{"compound": "cubic indium phosphide", "space_group": "F4̄3m", "system": "S_P at the (111) CTB, ortho-twin, in the +1 charge state", "method": "PBEsol on rescaled r2SCAN geometries (VASP)", "remark": "not checked against measurements; uncertain by about 0.005 eV from the potential step across the fault", "dopant segregation energy at the site closest to the fault plane, taken from the side of the polar fault with the lower dopant energy, negative values meaning segregation is favored [eV]": -0.012}
{"compound": "C2 adsorbed on Ru(10-11)", "method": "rev-vdW-DF2", "remark": "this method missed its lab check", "energy of formation from CH₄(g) and H₂(g) [eV]": 2.58}
{"compound": "gaseous Sn(C7H5O2)(Me)3 (C7H5O2 has SMILES O=c1cccccc1[O-])", "system": "from the crystal with space group P21/c, 4 formula units per primitive cell", "method": "rev-vdW-DF2", "dipole moment [D]": 2.38, "Sn-O bond length (avg.) [Å]": 2.258, "Sn-C bond length (avg.) [Å]": 2.166}
{"compound": "gas-phase dissociative electron attachment e⁻ + TiCpMe2 → TiMe2 + Cp⁻", "method": "PBE0-D3(BJ)//ωB97X-D3(BJ)", "remark": "not checked against measurements", "Eth (thermochemical, 0 K) [eV]": 2.31}